When the solute Ru on the (111) surface of copper (Cu) [Fm$\bar{3}$m, no. 225] (unreconstructed stepped (332) surface, 11.7 Å wide terraces, close-packed B steps with triangular microfacets, decorated with one Ru adatom every 7.6 Å along the edge) is calculated with PBEsol, the magnetic moment on the Ru atom is 1.4 μB.